DFT results

Dy-doped layered hexagonal AlN (16.7% of cation sites, layers held flat), cell and ions relaxed to zero stress, single Al40Dy8N48 SQS cell
functional: PBEsol
remark: not checked against measurements
energy referenced to the wurtzite polymorph: 203.9 meV per formula unit

rs-Al0.67Sc0.33N with 4.17 cation% La, cell and ions relaxed to zero stress, single Al30Sc16La2N48 SQS cell
functional: PBEsol
remark: the same calculation in r2SCAN+rVV10 missed its lab check
energy referenced to the wurtzite polymorph: 134.1 meV per formula unit

Al0.67Sc0.33N, layered hexagonal, buckling suppressed by constraint, Ge dopant on 18.8% and compensating V_cation on 6.25% of cation sites, cell and ions relaxed to zero stress, single Al20Sc16Ge9N48 SQS cell
functional: PBEsol
remark: not checked against measurements
energy referenced to the wurtzite polymorph: 88.0 meV per formula unit

layered h-AlN (constrained flat) with 25% Sc on the cation sublattice and the dopants successively filling adjacent c-planes, no external stress, supercell composition Al36Sc12N48
functional: LDA
remark: not checked against measurements
energy referenced to the wurtzite polymorph: 84.8 meV per formula unit

rocksalt-structured AlN with 25% of its cation sites taken by Zn and 12.5% by Ta, cell and ions relaxed to zero stress, single Al30Zn12Ta6N48 SQS cell
functional: HSE06 on r2SCAN+rVV10 geometries
remark: the same calculation in r2SCAN+rVV10 missed its lab check
energy referenced to the wurtzite polymorph: 310.7 meV per formula unit

rs-ZnO with 50 cation% Mg, cell and ions relaxed to zero stress, single Zn24Mg24O48 SQS cell
functional: LDA
remark: the same calculation in r2SCAN+rVV10 missed its lab check
energy referenced to the wurtzite polymorph: -33.4 meV per formula unit

Be-doped layered hexagonal Zn0.67Mg0.33O (8.33% of cation sites, layers held flat), cell and ions relaxed to zero stress, single Zn28Mg16Be4O48 SQS cell
functional: r2SCAN+rVV10
remark: not checked against measurements
energy referenced to the wurtzite polymorph: 73.7 meV per formula unit

Al-doped layered hexagonal Ga0.75Sc0.25N (33.3% of cation sites, layers held flat), cell and ions relaxed to zero stress, single Ga20Al16Sc12N48 SQS cell
functional: LDA
remark: not checked against measurements
energy referenced to the wurtzite polymorph: 179.5 meV per formula unit

zinc blende GaN co-doped with 4.17% Ca and 4.17% Ti on the cation sites, cell and ions relaxed to zero stress, single Ga44Ca2Ti2N48 SQS cell
functional: r2SCAN+rVV10
remark: not checked against measurements
energy referenced to the wurtzite polymorph: 31.5 meV per formula unit

zinc-blende-type AlN alloyed with Er at a cation fraction of 8.33%, cell and ions relaxed to zero stress, single Al44Er4N48 SQS cell
functional: PBEsol
remark: not checked against measurements
energy referenced to the wurtzite polymorph: 55.4 meV per formula unit

(Zn, Hf) co-doped layered hexagonal AlN with 4.17% Zn and 4.17% Hf on the cation sites, layers held flat, cell and ions relaxed to zero stress, single Al44Zn2Hf2N48 SQS cell
functional: LDA
remark: not checked against measurements
energy referenced to the wurtzite polymorph: 167.8 meV per formula unit

zinc blende AlN co-doped with 4.17% Li and 4.17% V on the cation sites, cell and ions relaxed to zero stress, single Al44Li2V2N48 SQS cell
functional: LDA
remark: not checked against measurements; a structure has almost no gap, so the k-mesh may be too coarse
energy referenced to the wurtzite polymorph: 74.3 meV per formula unit

zinc-blende-type GaN alloyed with Y at a cation fraction of 25%, cell and ions relaxed to zero stress, single Ga36Y12N48 SQS cell
functional: r2SCAN
remark: not checked against measurements
energy referenced to the wurtzite polymorph: 77.6 meV per formula unit

Al0.67Sc0.33N, layered hexagonal, buckling suppressed by constraint, Si dopant on 6.25% and compensating V_cation on 2.08% of cation sites, cell and ions relaxed to zero stress, single Al28Sc16Si3N48 SQS cell
functional: LDA
remark: not checked against measurements
energy referenced to the wurtzite polymorph: 62.3 meV per formula unit

layered hexagonal (held flat) AlN with B on 16.7% of the cation sites, stress-free, one quasi-random Al40B8N48 cell
functional: PBEsol
remark: not checked against measurements
energy referenced to the wurtzite polymorph: 281.4 meV per formula unit

layered hexagonal (held flat) Zn0.67Mg0.33O with uncompensated vacancies on 6.25% of the O sites, cell and ions relaxed to zero stress, single Zn32Mg16O45 SQS cell
functional: r2SCAN+rVV10
remark: not checked against measurements
energy referenced to the wurtzite polymorph: 60.3 meV per formula unit

layered hexagonal (held flat) AlN with Ca on 12.5% of the cation sites and Ge on 12.5% of the cation sites, stress-free, one quasi-random Al36Ca6Ge6N48 cell
functional: PBEsol
remark: not checked against measurements
energy referenced to the wurtzite polymorph: 226.6 meV per formula unit

zinc-blende-type GaN alloyed with Lu at a cation fraction of 8.33%, cell and ions relaxed to zero stress, single Ga44Lu4N48 SQS cell
functional: PBEsol
remark: not checked against measurements
energy referenced to the wurtzite polymorph: 20.2 meV per formula unit

zinc blende GaN with As on 8.33% of the anion sites, stress-free, Ga48N44As4 cell
functional: r2SCAN
remark: not checked against measurements
energy referenced to the wurtzite polymorph: 7.8 meV per formula unit

zinc-blende-type AlN alloyed with Nd at a cation fraction of 33.3%, cell and ions relaxed to zero stress, single Al32Nd16N48 SQS cell
functional: LDA
remark: not checked against measurements
energy referenced to the wurtzite polymorph: 63.7 meV per formula unit

zinc blende Zn0.67Mg0.33O with Ti on 2.08% of the cation sites and compensating vacancies on 2.08% of the cation sites, stress-free, one quasi-random Zn30Mg16TiO48 cell
functional: PBEsol
remark: not checked against measurements
energy referenced to the wurtzite polymorph: 30.5 meV per formula unit

layered hexagonal (held flat) Al0.67Sc0.33N with Ti on 2.08% of the cation sites and C on 2.08% of the anion sites, stress-free, one quasi-random Al31Sc16TiCN47 cell
functional: r2SCAN
remark: not checked against measurements
energy referenced to the wurtzite polymorph: 81.2 meV per formula unit

rocksalt (RS) Al0.75Sc0.25N supercell with substitutional doping of 8.33 Hf per 100 cations and 8.33 C per 100 anions, cell and ions relaxed to zero stress, single Al32Sc12Hf4C4N44 SQS cell
functional: r2SCAN
remark: the same calculation in r2SCAN+rVV10 missed its lab check
energy referenced to the wurtzite polymorph: 182.7 meV per formula unit

Hf-doped zinc-blende GaN (6.25% of cation sites) with 2.08% compensating cation vacancies, cell and ions relaxed to zero stress, single Ga44Hf3N48 SQS cell
functional: PBEsol
remark: not checked against measurements
energy referenced to the wurtzite polymorph: 20.8 meV per formula unit